Computed values

Within r²SCAN+rVV10, Sn in place of Al at the 180° domain wall on (11-20) in wurtzite AlN (the armchair inversion boundary, charge +1, one defect per 107 Å² of wall) is found to have a distance from Sn to its nearest bonded neighbor at the lowest-energy domain-wall site of 2.03 angstrom, a Bader charge of Sn at its most stable site at the domain wall of 2.05 e, a d$_{min}$(Sn) in the preferred domain of 2.03 angstrom and a Bader charge on Sn in the energetically favored domain of 2.05 e.